Calculations on the band of the antisymmetric Al-C stretch of CH2 bonded to Al and C (mixed with the bend of OH bonded to Al and Hf; one mode per cell) at the reacting site after the step O-H* + AlEt3 → O-AlEt2* + C2H6 on hydroxyl-terminated monoclinic HfO₂(1̄11) with 2.3 terminal and 2.3 bridged OH per nm² (1.3 nm² cell) with PBEsol (remark: such values missed their lab check in r2SCAN+rVV10; the product may have lower forms) yield a band position (harmonic approximation) of 628 cm-1.